{"formula": "Ba₄AgAu₃", "sg": "#25", "xc": "DFT (r2SCAN)", "NN Ag–Au separation [Å]": 3.03, "Au–Au nearest-neighbor distance [Å]": 3.14, "NN Ba–Au separation [Å]": 3.41}
{"formula": "Ba₂PdZn₅", "sg": "#63", "xc": "DFT (r2SCAN)", "enthalpy of formation [eV per atom]": -0.28}
{"formula": "C4H12N2O13Si6", "sg": "C2/c", "xc": "r2SCAN+rVV10", "in-plane electron effective mass [m₀]": 0.63, "electron effective mass mn* (density of states) [m₀]": 0.67, "conduction band effective density of states Nc at 300 K [cm^-3]": 1.4e+19, "gap to the next-higher conduction band [eV]": 0.00, "hole mass [m₀]": 13, "in-plane hole effective mass m*h,∥ [m₀]": 9.2}
{"formula": "SrPd₂Zn₉", "sg": "#141", "xc": "DFT (r2SCAN)", "reflectivity (450 nm) [%]": 60, "reflectivity (550 nm) [%]": 69, "reflectivity (633 nm) [%]": 73, "reflectivity (650 nm) [%]": 73}
{"formula": "Hf₂NiAl₃", "sg": "#166", "xc": "DFT (r2SCAN)", "Hf-projected spin moment magnitude from a calculation with spin-orbit coupling [Bohr magnetons]": 0.26, "Ni-projected spin moment magnitude from a calculation with spin-orbit coupling [Bohr magnetons]": 0.38}
{"formula": "Cu₂MnSnSe₃S", "sg": "#8", "xc": "DFT (r2SCAN)", "electron mass 2° off the c-axis [m₀]": 0.12, "effective mass of electrons along the crystallographic b axis [m₀]": 0.14, "effective mass of conduction electrons along a direction inclined 2° to the reciprocal lattice vector a* [m₀]": 0.17}
{"formula": "AlTiO₃", "sg": "#1", "xc": "r2SCAN+U", "maximum spin moment within an atomic sphere [Bohr magnetons]": 0.68}
{"formula": "CaMgB6O8(OH)6·3H2O", "sg": "P2/c", "xc": "DFT (r2SCAN)", "electron effective mass mn* (density of states) [m₀]": 0.59, "conduction band effective density of states Nc at 300 K [cm^-3]": 1.1e+19, "gap to the next-higher conduction band [eV]": 1.01, "hole mass [m₀]": 4.6, "hole DOS mass mdh [m₀]": 3.9, "valence band effective density of states Nv at 300 K [cm^-3]": 1.9e+20}
{"formula": "SrCaNp₂O₈", "sg": "#13", "xc": "DFT (r2SCAN)", "effective mass of holes in the b direction [m₀]": 7.1, "c-axis hole effective mass [m₀]": 9.2}
{"formula": "Mg₃Zn", "sg": "#63", "xc": "DFT (r2SCAN)", "unscreened plasma frequency [eV]": 5.99, "√⟨v_F²⟩ [×10⁵ m/s]": 8.91, "bulk resistivity × electron mean free path [×10⁻¹⁶ Ω m²]": 13.2, "lowest free-carrier plasma energy [eV]": 5.88, "largest principal plasma frequency [eV]": 6.16, "ρ0λ along the best axis [×10⁻¹⁶ Ω m²]": 12.6}
{"formula": "SnGeSi₂", "sg": "#122", "xc": "DFT (r2SCAN)", "mean Sn Bader volume [Å3]": 27.8, "mean Ge Bader volume [Å3]": 23.7, "mean Si Bader volume [Å3]": 22.4}
{"formula": "Hg₂GeF₈", "sg": "#12", "xc": "hybrid DFT (HSE06)", "calculated lowest direct bandgap [eV]": 4.02, "calculated band gap including spin-orbit coupling [eV]": 3.34, "calculated direct gap Eg,dir with spin-orbit coupling included [eV]": 3.82}
{"formula": "SrPt₆Al₁₂", "sg": "#166", "xc": "DFT (r2SCAN)", "mean atoms-in-molecules (AIM) charge on Sr [e]": 1.33, "mean atoms-in-molecules (AIM) charge on Pt [e]": -3.65, "mean atoms-in-molecules (AIM) charge on Al [e]": 1.71}
{"formula": "Rb₂FeSe₂", "sg": "#72", "xc": "r2SCAN+rVV10", "c-axis hole effective mass [m₀]": 14, "hole effective mass along the a axis [m₀]": 39}
{"formula": "IrCl₄F₆", "sg": "#14", "xc": "r2SCAN+rVV10", "volume dependence of the magnetic moment, ∂ln m/∂ln V": 0.01, "bulk modulus [GPa]": 12.1}
{"formula": "Y₅ScZn₄", "sg": "#47", "xc": "DFT (r2SCAN)", "enthalpy of formation [eV per atom]": -0.29}
{"formula": "Ca₂CdSnCl₈", "sg": "#10", "xc": "r2SCAN+rVV10", "volume per atom [Å^3/atom]": 27.2}
{"formula": "SrSn", "sg": "#62", "xc": "DFT (r2SCAN)", "imaginary part of the interband dielectric function at 3 eV": 15, "imaginary part of the interband dielectric function at 5 eV": 5.2}
{"formula": "Ti3MoIr2", "sg": "Cmmm", "xc": "DFT (r2SCAN)", "bulk modulus K [GPa]": 228}
{"formula": "LaI₂Br", "sg": "#63", "xc": "r2SCAN+rVV10", "c-axis hole effective mass [m₀]": 0.38, "hole effective mass along the a axis [m₀]": 2.9, "effective mass of holes in the b direction [m₀]": 3.2}
{"formula": "ScAu₈Zn₂", "sg": "#12", "xc": "DFT (r2SCAN)", "bulk modulus K [GPa]": 135}
{"formula": "half-Heusler LaPdBi", "xc": "r2SCAN+rVV10", "valence-band separation Ev1 − Ev2 [eV]": 0.00}
{"formula": "HfNb3B4", "sg": "Pmm2", "xc": "DFT (r2SCAN)", "single-crystal elastic constant C44 [GPa]": 212, "single-crystal elastic constant C55 [GPa]": 192, "single-crystal elastic constant C66 [GPa]": 245}
{"formula": "Sc₁₁Nb₃O₂₄", "sg": "#1", "xc": "r2SCAN shifted to the HSE06 gap", "n (λ = 589 nm, E at 50° to c)": 2.14, "RI at 589 nm (vibration direction 46° from a)": 2.19, "index of refraction at 589 nm along a principal axis tilted 38° from b": 2.19}
{"formula": "PdGaSb", "sg": "#131", "xc": "hybrid DFT (HSE06)", "calculated band-gap energy [eV]": 0.00}
{"formula": "CaZn₃Ga₂", "sg": "#12", "xc": "DFT (r2SCAN)", "maximum ρλ over the transport axes [×10⁻¹⁶ Ω m²]": 30.3}
{"formula": "MnCo₂Pt₉", "sg": "#123", "xc": "DFT (r2SCAN)", "enthalpy of formation [eV per atom]": -0.26}
{"formula": "Ag₂Au₃Zn₈", "sg": "#12", "xc": "DFT (r2SCAN)", "C_abs/V of a small sphere in water (400–700 nm) [μm²/μm³]": 13, "C_abs/V of a small sphere in water (700–1350 nm) [μm²/μm³]": 2.2}
{"formula": "Ag₂ZnNiF₆", "sg": "#2", "xc": "r2SCAN+U", "splitting between the top valence band and the next same-spin band [eV]": 0.00}
{"formula": "NaPuSn₂Te₄", "sg": "#10", "xc": "r2SCAN+rVV10 shifted to the HSE06 gap", "calculated onset–gap separation (E_onset − E_gap) [eV]": 0.20, "direct-transition absorption onset at α = 10 × 10⁴ cm⁻¹ [eV]": 2.48, "589 nm absorption coefficient due to k-conserving transitions [per μm]": 5.3, "theoretical maximum power conversion efficiency of a 0.5 μm thick solar cell from direct absorption [%]": 26.2}
{"formula": "MgNH", "sg": "#175", "xc": "r2SCAN shifted to the HSE06 gap", "n⊥c (λ = 589 nm)": 1.74, "nc(589 nm)": 1.77}
{"formula": "BeCdSn2As4", "sg": "I-4", "xc": "GW (G₀W₀@r2SCAN)", "calculated band-gap energy [eV]": 0.85}